DFT results

* orthorhombic Ti$_3$Ir (space group Immm): PBEsol ΔE$_f$ -0.58 eV per atom
* PtAsS (space group P213): PBEsol ΔE$_f$ -0.45 eV per atom
* HfCr2N (space group Cmmm): PBEsol ΔE$_f$ -0.57 eV per atom
* Ta3NbW2C3 (space group P3m1), P3m1 order with 12% unlike pairs: mBEEF (remark: doubtful: it includes the strain energy of another functional's geometry) ΔE$_f$ -0.37 eV per atom
* tetragonal In$_2$BP$_2$As (space group I$\bar{4}$m2): PBEsol ΔE$_f$ 0.10 eV per atom
* rhombohedral MgHf$_2$N (space group R$\bar{3}$m), started as R-3m: PBEsol ΔE$_f$ -0.97 eV per atom
* CsI3 (space group R-3m): PET-OMat-S (machine-learned potential) ΔE$_f$ -0.97 eV per atom; vs observed: CsI3 (orthorhombic, Pnma): formation enthalpy = -361 kJ/mol, or -0.935 eV/atom
* orthorhombic LuWO$_4$ (space group Cmmm): PBEsol ΔE$_f$ -2.65 eV per atom
* tetragonal PdSn$_6$ (space group P4/mmm): SOGGA ΔE$_f$ -0.20 eV per atom
* monoclinic VW$_2$S$_6$ (space group Cm): r2SCAN+D3(BJ) ΔE$_f$ -1.00 eV per atom
* monoclinic Fe$_3$MnNi$_8$ (space group C2/m): MACE-MPA-0 (machine-learned potential) ΔE$_f$ -0.06 eV per atom
* Ti2FeIr2CuGa2 (space group P-4m2): AM05 (remark: doubtful: it includes the strain energy of another functional's geometry) ΔE$_f$ -0.56 eV per atom
* rhombohedral HfWCSi (space group R3m): TPSS (remark: doubtful: it includes the strain energy of another functional's geometry) ΔE$_f$ -0.35 eV per atom
* Sn2MoSe2Te4 (space group P3m1): HSE06 (remark: doubtful: it includes the strain energy of another functional's geometry) ΔE$_f$ -0.02 eV per atom
* rhombohedral Sc$_2$GeCl$_2$ (space group R$\bar{3}$m): r2SCAN (remark: doubtful: it includes the strain energy of another functional's geometry) ΔE$_f$ -1.75 eV per atom
* orthorhombic Ge$_2$Si$_7$C (space group Imm2): vdW-DF2 ΔE$_f$ 0.22 eV per atom
* rhombohedral Cd$_2$ScBiO$_6$ (space group R3): PBEsol ΔE$_f$ -1.69 eV per atom
* tetragonal SrPdZnAsSb (space group P4/nmm): HSE06 (remark: doubtful: it includes the strain energy of another functional's geometry) ΔE$_f$ -0.72 eV per atom
* orthorhombic indium selenide chloride (space group Pmmn): MS1 (remark: doubtful: it includes the strain energy of another functional's geometry) ΔE$_f$ -0.76 eV per atom
* trigonal In$_2$B$_2$P$_3$As (space group P3m1): OFR2 (remark: doubtful: it includes the strain energy of another functional's geometry) ΔE$_f$ 0.04 eV per atom
* tetragonal Ag$_5$Zn$_4$Al (space group P4/mmm): PET-OMAD-S (machine-learned potential) ΔE$_f$ -0.07 eV per atom
* tetragonal ordered In$_{0.25}$Al$_{0.75}$P (space group P$\bar{4}$m2): MACE-MPA-0 (machine-learned potential) ΔE$_f$ -0.52 eV per atom
* orthorhombic gold(I) iodide (space group Cmcm): RPA@r2SCAN ΔE$_f$ -0.11 eV per atom; vs observed: AuI (P42/ncm): formation enthalpy = 0.2 kcal/mol (298 K)
* Au2InBS4 (space group I-4): optPBE-vdW ΔE$_f$ -0.27 eV per atom
* Co3PdNi4 (space group Cm): PET-OMat-S (machine-learned potential) ΔE$_f$ 0.04 eV per atom
* TiNb2Ru4Al (space group R3m), R3m order with 25% unlike pairs: r2SCAN ΔE$_f$ -0.64 eV per atom
* monoclinic Cd$_5$BeS$_3$Te$_3$ (space group Cm): r2SCAN ΔE$_f$ -0.66 eV per atom
* tetragonal gadolinium cuprate (space group I4/mmm): PBEsol ΔE$_f$ -2.75 eV per atom
* monoclinic In$_2$SSe$_2$ (space group Cc): HSE06 (remark: doubtful: it includes the strain energy of another functional's geometry) ΔE$_f$ -0.63 eV per atom
* half-Heusler HfPtPb (space group F$\bar{4}$3m): AM05 ΔE$_f$ -0.59 eV per atom
* Sc4TiMnNi6 (space group #164): PBEsol ΔE$_f$ -0.43 eV per atom
* Ti3S3SeTe2 (space group Cm): r2SCAN+D3(BJ) ΔE$_f$ -1.15 eV per atom